First-principles data

We ran ωB97M-V//r2SCAN+rVV10 on the reaction O-H* + Mo(NMe2)4 → O-Mo(NMe2)3* + HNMe2 (Mo(NMe2)4 = tetrakis(dimethylamido)molybdenum) on amorphous HfO₂ film surface with an areal OH density of 6.7/nm² (1.19 nm² supercell) (remark: r2SCAN+rVV10 missed its lab check on barriers; a spin crossing wasn't calculated; its electronic state is in doubt; one patch of a glass that a learned potential made; the path was followed in a higher electronic state) and found that its apparent barrier (transition state vs. separated reactants) is -1.41 eV.
When MoF6 adsorbed on a full inhibitor layer of ethanol (bound by EtOH → C2H5O* + ½ H2; 6.7 per nm²), less one molecule per cell, on bare W(110) surface (lateral cell area 1.48 nm², under 10 Pa of gas) is calculated with transition-state theory on rev-vdW-DF2//r2SCAN+rVV10 (remark: not checked against measurements; each molecule is taken to wait as the bound ion; the adsorbed precursor is ionized, so this holds only at about one per cell; the reference layer relaxed to a lower form; with estimated vibrations), the log10 of the equilibrium fractional coverage by the intact molecule at 400 °C, ignoring reactions is -0.5.